Computed values

Be2Hf (#191), gallium at the beryllium position, 1 in 24
functional: r2SCAN meta-GGA
substitution energy: -0.87 eV

CaTaPd6 (#123), indium at the palladium position (next to 4 Ca and 8 Pd), 1 in 24
functional: r2SCAN meta-GGA
substitution energy: 0.08 eV

La4Au3Ag (#6), hafnium at the lanthanum position (site 4 of 4), 1 in 16
functional: HSE06 hybrid DFT
substitution energy: 1.47 eV

Cd3HgSe2Te2 (#6), chlorine at the selenium position (next to 3 Cd and 1 Hg), 1 in 8
functional: HSE06 hybrid DFT
substitution energy: 0.11 eV

MgCd2ZnO4 (#8), aluminum at the magnesium position (site 1 of 2), 1 in 4
functional: r2SCAN meta-GGA
substitution energy: -1.11 eV

Nb6MoCr (#139), manganese at the chromium position, 1 in 4
functional: HSE06 hybrid DFT
substitution energy: 0.19 eV

HfTiSSe3, gallium at the titanium position in a sheet, 1 in 6
functional: HSE06 hybrid DFT
substitution energy: 3.32 eV

HfTi2N (#65), lead at the titanium position, 1 in 18
functional: mBEEF
remark: doubtful: it includes the strain energy of another functional's geometry
substitution energy: 3.17 eV

Au4Cu4Ge (#139), gallium at the gold position, 1 in 12
functional: r2SCAN meta-GGA
remark: doubtful
substitution energy: -0.28 eV

MgAg6Bi (P-6m2), Cd substituting for Ag (site 2 of 2), 1 in 18
functional: r2SCAN meta-GGA
substitution energy: -0.09 eV

Mg8LaZn4 (#139), indium at the zinc position (site 1 of 2), 1 in 16
functional: OFR2
remark: doubtful: it includes the strain energy of another functional's geometry
substitution energy: -0.16 eV

Nb4O5 (#137), hafnium at the niobium position, 1 in 16
functional: GGA-PBEsol
substitution energy: -1.18 eV

ditungsten boride (#140), nitrogen at the boron position, 1 in 8
functional: HSE06 hybrid DFT
remark: doubtful: it includes the strain energy of another functional's geometry
substitution energy: 3.36 eV

Cu2ZnI4 (#121), calcium at the copper position, 1 in 10
functional: GGA-PBEsol
remark: doubtful
substitution energy: -1.32 eV

HfPtSi (#62), zirconium at the hafnium position, 1 in 8
functional: r2SCAN meta-GGA
substitution energy: -0.23 eV

MgAl2Se4 (#121), arsenic at the selenium position, 1 in 20
functional: DFT-LDA
remark: doubtful: it includes the strain energy of another functional's geometry
substitution energy: 2.05 eV

InAlBi2 (I-42d), Ge substituting for In, 1 in 8
functional: PET-MAD-S 1.6 (machine-learned potential)
substitution energy: 0.83 eV

MgHg2SSe2 (Cmc21), In substituting for Hg, 1 in 12
functional: r2SCAN meta-GGA
substitution energy: -0.38 eV

Fe3O4 (Amm2), Ga substituting for Fe (site 1 of 2), 1 in 18
functional: r2SCAN meta-GGA
substitution energy: -0.51 eV

pyrite-type platinum pernitride, rhodium at the platinum position, 1 in 16
functional: vdW-DF-cx
remark: doubtful: it includes the strain energy of another functional's geometry
substitution energy: 0.05 eV

Ta2Te3, I substituting for Te (site 1 of 3) in a sheet, 1 in 18
functional: HSE06 hybrid DFT
substitution energy: 0.60 eV

BaCu4Se3 (#63), chlorine at the selenium position (6-fold site), 1 in 12
functional: N12
remark: doubtful: it includes the strain energy of another functional's geometry
substitution energy: 0.61 eV

ordered Hf0.5Ti0.5Te2 (#10), indium at the hafnium position, 1 in 4
functional: r2SCAN+rVV10
substitution energy: 2.58 eV

WAlO4 (C2/m), Ir substituting for W, 1 in 6
functional: r2SCAN+D3(BJ)-ATM
remark: doubtful: it includes the strain energy of another functional's geometry
substitution energy: 4.55 eV

TaRe3S4Te4 (#160), vanadium at the tantalum position, 1 in 4
functional: r2SCAN+SOC
remark: doubtful: it includes the strain energy of another functional's geometry
substitution energy: 0.02 eV

In3GaSe3S, lead at the gallium position in a sheet, 1 in 4
functional: DFT-LDA
remark: doubtful: it includes the strain energy of another functional's geometry
substitution energy: 1.33 eV

WMoS2Se2 (#31), tantalum at the tungsten position, 1 in 4
functional: rVV10
substitution energy: -0.73 eV

hR24-tungsten triboride (#166), carbon at the boron position, 1 in 24
functional: DFT-LDA
remark: doubtful: it includes the strain energy of another functional's geometry
substitution energy: 1.43 eV

FePd9Ag2 (P4/mmm), In substituting for Ag, 1 in 4
functional: MACE-MPA-0 (machine-learned potential)
substitution energy: -1.70 eV

KNbO3 (Fd-3m), Zr substituting for Nb, 1 in 8
functional: GGA-PBEsol
substitution energy: 0.80 eV

tungsten trioxide (#19), niobium at the tungsten position, 1 in 8
functional: HSE06 hybrid DFT
remark: doubtful: the run may have ended in a false, metastable or unconverged electronic or spin state
substitution energy: 0.71 eV

L12 Pd3Sn, iron at the palladium position, 1 in 24
functional: HSE06 hybrid DFT
remark: doubtful: it includes the strain energy of another functional's geometry
substitution energy: 0.48 eV